{"compound": "ordered Hf0.25Zr0.75", "space_group": "#187", "method": "PBEsol", "volume [Å³/atom]": 22.3}
{"compound": "ordered Sc0.4In0.2Al0.4N", "space_group": "#160", "system": "neutral vacant Al site (Va(Al)) (site 1 of 2), 40-atom supercell, elemental reference states", "method": "PBEsol", "defect formation energy [eV]": 7.85}
{"compound": "HfNbSe4", "space_group": "#10", "system": "freestanding sheet, thickness of 2 layers", "method": "r2SCAN", "work function [eV]": 5.11}
{"compound": "fcc La", "space_group": "Fm-3m", "system": "(001) surface, 10.2 Å film", "method": "PBE", "remark": "doubtful: it includes the strain energy of another functional's geometry", "surface energy [J/m2]": 0.76}